rhombohedral scandium indium sulfide Sc3InS6 [R3] was studied in r²SCAN+rVV10, where its BTE-calculated LTC along the a axis at 300 K using r2SCAN equals 2.94 W/mK, its lattice thermal conductivity along the b axis at 300 K (BTE, r2SCAN) equals 2.94 W/mK, its lattice thermal conductivity κL in the c direction at 300 K from the phonon BTE with the r2SCAN functional equals 3.41 W/mK, its Λ at κ_cum/κL = 0.5 (r2SCAN phonon BTE, 300 K) equals 51.3 nm, its average lattice thermal conductivity κL at 300 K without isotope scattering (Boltzmann transport equation, r2SCAN) equals 3.10 W/mK and its four-phonon contribution to the total scattering rate of heat-carrying phonons at 300 K (BTE, r2SCAN) equals 6.2 %.
Within r²SCAN+rVV10, the (0 4 1) face of orthorhombic hafnium nitride Hf4N [Cmce] is found to have a workfunction of 4.09 eV.
Within r2SCAN, the (0 0 1) face of orthorhombic intermetallic Sc2Ni2Zn [Immm] (no spin) is found to have a workfunction of 2.79 eV.
orthorhombic intermetallic HfBi2 [Pnnm] was studied in r²SCAN+rVV10, at 300 K with vibrations, where its phonon-corrected volume V at 300 K from the r2SCAN meta-GGA equals 26.73 Å3/atom.
trigonal hafnium selenide HfSe2 [P-3m1] (temperature: 600, bands: hse06, carriers: electrons, doping: 19) was studied in perturbation theory (r²SCAN), where its ε∞ used in AMSET equals 9.5.
Within r2SCAN, monoclinic Mg2Na3SbS6 [C2/m] is found to have a magnetic moment of 0.00 μ_B/atom.
TaPt [P4/mmm] was studied in r2SCAN, where its magnetic moment equals 0.00 μ_B/atom.
Within r2SCAN, monoclinic intermetallic Ca3YPt4 [Pm] is found to have a cell volume per atom of 22.6 Å3/atom.
rhombohedral Ga4ZnAs4S [R3m] was studied in r²SCAN with the gap of HSE06, with independent particles, where its imaginary part of the film's refractive index at 365 nm equals 1.43 and its film n at 365 nm equals 3.67.
Within AMSET without the carriers' screening of phonons (r²SCAN's bands fitted to HSE06's, with spin-orbit coupling), spinel CdLu2Se4 is found to have an AMSET hole drift mobility at T = 600 K of 8 cm² V⁻¹ s⁻¹, a p-type PF_max (AMSET, 600 K) of 6.2 μW/(cm K²), a S (AMSET, p = 10¹⁹ cm⁻³, T = 600 K) of 401 μV/K, a peak p-type ZT at 600 K with an assumed lattice thermal conductivity of 0.30, a second-best-axis μp at 600 K computed with AMSET of 8 cm² V⁻¹ s⁻¹ and a hole POP scattering rate at 600 K (undoped crystal) of 259.9 per ps.
tetragonal AlCuGeS4 [I-4] was studied in r2SCAN, where its G equals 30 GPa and its Young's modulus equals 76 GPa.
orthorhombic MgB2O4 [Pbcn] was studied in r2SCAN, where its density equals 2.69 g/cm3, its decomposition energy (negative if stable) equals 67 meV atom⁻¹ and its energy of cohesion equals 6.30 eV/atom.